Calculated properties

formula & space group & system & functional & remark & result \\
\hline
zincblende SiGe & - & H$_\text{i}$–B$_\text{Si}$ complex, long-range-ordered alloy & HSE06 & B_Si–H_i(0) can rearrange into a lower defect; B_Si–H_i(-2) can rearrange into a lower defect; at or just beyond a band edge in HSE06 & transition level above valence band (0/-2) 1.09 eV; transition level below conduction band (0/-2) 0.00 eV \\
Sb2 Te3 & No. 12 & Dy$_\text{Sb}$ defect, site multiplicity 4, Wyckoff letter i, coordinates 0.24, 0, 0.68 & r2SCAN+rVV10 with HSE06 band edges & 4f levels left out & transition level above valence band (+2/0) 0.00 eV; transition level below conduction band (+2/0) 0.52 eV \\
rutile SnO$_2$ & No. 136 & Ca$_\text{Sn}$ defect & HSE06 & - & transition level above valence band (+1/0) 0.29 eV; transition level below conduction band (+1/0) 2.55 eV; transition level above valence band (0/-1) 0.88 eV; transition level below conduction band (0/-1) 1.96 eV; transition level above valence band (-1/-2) 1.15 eV; transition level below conduction band (-1/-2) 1.69 eV \\
chalcopyrite CdSnAs2 & I-42d & interstitial Sn & HSE06 & further charges may be stable & transition level above valence band (+2/+1) 0.27 eV; transition level below conduction band (+2/+1) 0.01 eV; transition level above valence band (+1/0) 0.28 eV; transition level below conduction band (+1/0) 0.00 eV \\
orpiment (As$_2$S$_3$) & No. 14 & V$_\text{S}$ defect, on the 4e position, fractional coordinates 0.39, 0.62, 0.9 & r2SCAN+rVV10 with HSE06 band edges & further charges may be stable & transition level above valence band (+2/0) 0.45 eV; transition level below conduction band (+2/0) 2.27 eV; transition level above valence band (0/-2) 2.23 eV; transition level below conduction band (0/-2) 0.50 eV \\
B1 Se3 Tl3 & No. 11 & V$_\text{Se}$ defect, 4f site at (0.25, 0.58, 0.17) & r2SCAN+rVV10 with HSE06 band edges & further charges may be stable & transition level above valence band (+2/0) 0.98 eV; transition level below conduction band (+2/0) 0.26 eV \\
Hf1 O4 Ti1 & No. 2 & V$_\text{Hf}$ defect & r2SCAN with HSE06 band edges & - & transition level above valence band (+3/+2) 0.75 eV; transition level below conduction band (+3/+2) 4.17 eV \\
zinc-blende CdTe & F-43m & vacancy of Cd next to a vacancy of Cd & r²SCAN & v_Cd–v_Cd can rearrange into a lower defect & transition level above valence band (-2/-3) 0.93 eV \\
S3 Se1 Sr4 & No. 12 & Li$_\text{Sr}$ defect, site multiplicity 4, Wyckoff letter i, coordinates 0.37, 0, 0.13 & r2SCAN+rVV10 with HSE06 band edges & further charges may be stable & transition level above valence band (0/-1) 0.61 eV; transition level below conduction band (0/-1) 2.66 eV \\
polar orthorhombic HfO$_2$ & No. 29 & Zr$_\text{Hf}$–Ta$_\text{Hf}$ complex & HSE06 & - & transition level above valence band (+1/0) 4.67 eV; transition level below conduction band (+1/0) 1.42 eV; transition level above valence band (0/-1) 5.15 eV; transition level below conduction band (0/-1) 0.94 eV; transition level above valence band (-1/-3) 5.27 eV; transition level below conduction band (-1/-3) 0.82 eV \\
h-BN & No. 194 & N$_\text{B}$–Al$_\text{B}$ complex & HSE06 & some electrons of Al_B–N_B(-2) may be the host's own; the host may rearrange around Al_B–N_B(-2) & transition level above valence band (0/-2) 4.87 eV; transition level below conduction band (0/-2) 0.68 eV \\
Bi2 Se3 & No. 12 & Sn$_\text{Bi}$ defect, site multiplicity 4, Wyckoff letter i, coordinates 0.02, 0, 0.29 & r2SCAN+rVV10 with HSE06 band edges & further charges may be stable & transition level above valence band (+1/-1) 0.54 eV; transition level below conduction band (+1/-1) 0.30 eV \\
Be2 Mg1 S3 & No. 9 & F$_\text{S}$ defect, Wyck. 4a, frac. coords. 0.35 0.4 0.09 & HSE06 & - & transition level above valence band (+1/0) 3.44 eV; transition level below conduction band (+1/0) 0.68 eV; transition level above valence band (0/-1) 3.67 eV; transition level below conduction band (0/-1) 0.44 eV \\
Ba4In2Te2Se5 & P4/mbm & Ni on In's site & r2SCAN+rVV10 with HSE06 band edges & - & transition level above valence band (+1/0) 0.18 eV; transition level below conduction band (+1/0) 2.48 eV; transition level above valence band (0/-1) 0.84 eV; transition level below conduction band (0/-1) 1.83 eV; transition level above valence band (-1/-2) 2.18 eV; transition level below conduction band (-1/-2) 0.48 eV \\
K1 Na1 O5 Sm1 Ta1 & No. 129 & Er$_\text{Na}$ defect & r2SCAN with HSE06 band edges & further charges may be stable; 4f levels left out & transition level above valence band (+2/+1) 4.14 eV; transition level below conduction band (+2/+1) 0.94 eV; transition level above valence band (+1/0) 4.47 eV; transition level below conduction band (+1/0) 0.60 eV \\
Ba2 La1 O6 Sb1 & No. 148 & N$_\text{O}$ defect & HSE06 & - & transition level above valence band (+3/+2) 0.51 eV; transition level below conduction band (+3/+2) 5.35 eV; transition level above valence band (+2/0) 1.71 eV; transition level below conduction band (+2/0) 4.14 eV; transition level above valence band (0/-1) 2.25 eV; transition level below conduction band (0/-1) 3.60 eV \\